Calculations on a substitutional Ge impurity at the vanadium site in D022 vanadium trialuminide (1/9 substitution) with PBEsol yield an electronic DOS in a window of about ±0.4 eV centered on the Fermi energy of 0.466 states/eV per atom. Calculations on a neutral vacant Zn site in cubic ZnCr2Te4 (Fd-3m, no. 227) (28-atom simulation cell) with PBEsol yield an electronic DOS in a window of about ±0.4 eV centered on the Fermi energy of 0.306 states/eV per atom, a spin polarization P close to the Fermi level of 50.95 %, a net magnetic moment of the simulation cell (spin only) of 22.51 μ_B and a maximum local spin moment of 3.000 μ_B. With HSE06, we obtain for a neutral Sn-on-Ag antisite in tetragonal AgSn4Sb5 (I4/mmm, no. 139) (50-atom simulation cell) an electronic DOS in a window of about ±0.4 eV centered on the Fermi energy of 0.397 states/eV per atom. With HSE06, we obtain for rhombohedral LaIr2CoAl4 (R-3m, no. 166) an electronic DOS in a window of about ±0.4 eV centered on the Fermi energy of 0.303 states/eV per atom.